1. tetragonal MnCo₃Al₄ in P4/mmm, No. 123: DFT (r2SCAN) volume 12.0 Å³ per atom
2. cubic LiPt₂H₆ in Fm3̄m, No. 225: DFT (r2SCAN) volume 9.1 Å³ per atom
3. Pd5Si2F2 in I4/mmm: DFT (r2SCAN) net moment 0.00 μB per atom
4. triclinic Li₂Ti₂VN₅ in P1̄, No. 2: DFT (r2SCAN) density 3.56 g/cm³, energy above competing phases 17 meV/atom, cohesive energy 5.47 eV/atom
5. trigonal MgNi₂Bi in P3, No. 143: r2SCAN+rVV10 volume 17.3 Å³ per atom
6. monoclinic V₂SiSe₅ in Cm, No. 8: r2SCAN+rVV10 theoretical band gap 0.00 eV
7. cubic ThVN₃ in Pm3̄m, No. 221: DFT (r2SCAN) energy of formation -1.39 eV per atom
8. monoclinic Ga₂TiO₂ in P2/m, No. 10: DFT (r2SCAN) energy of formation -1.92 eV per atom
9. Mn4AlF15 in C2/c: r2SCAN+U shear modulus 28 GPa, Young's modulus 65 GPa
10. α-Bi2O3 in P21/c: DFT (r2SCAN) density 9.27 g/cm³, energy above competing phases -44 meV/atom, cohesive energy 3.87 eV/atom [lab value: density 9.37 g/cm³ (α (bismite), calculated from unit cell, X-ray density), cohesive energy 3.61 eV per atom (heats of formation)]
11. tetragonal FeRuO₄ in I4₁md, No. 109, start: r²SCAN+U: spin-polarised G₀W₀@r2SCAN+U margin from the conduction edge up to the lowest empty d level by G0W0 from r2SCAN+U 0.00 eV
12. orthorhombic CoVN₂ in Pna2₁, No. 33: DFT (r2SCAN) volume 10.7 Å³ per atom
13. orthorhombic SrSnO₂ in Pca2₁, No. 29: DFT (r2SCAN) volume 18.6 Å³ per atom
14. orthorhombic TaMn₂Fe₆ (130) surface in Imm2, No. 44: DFT (r2SCAN) surface energy 2.41 J/m²
15. orthorhombic Cu₄Mn₃FeIn₈O₂₀ in Pmm2, No. 25: DFT (r2SCAN) energy of formation -1.66 eV per atom
16. monoclinic Sr₃Tm₂Si₅ in P2₁/m, No. 11: DFT (r2SCAN) volume 24.4 Å³ per atom